Calculated properties

[r2SCAN] C1 In1 Mn3 (Pm-3m, no. 221): plasma frequency ωp = 2.32 eV, Fermi velocity vF (rms) = 2.48 ×10⁵ m/s, ρ·λ = 23.5 ×10⁻¹⁶ Ω m²